Crystal & Symmetry & Case & Method & Result \\
\hline
Ni4Cu3YO12 & Im-3 & - & DFT-r2SCAN & ΔHf -1.30 eV/atom \\
L12 Al3Hf & - & S in an interstitial position (S(i)) & DFT-r2SCAN & relaxation volume of one S interstitial 22.3 Å^3; net cell magnetic moment change ΔM for one added S atom 0.00 μB \\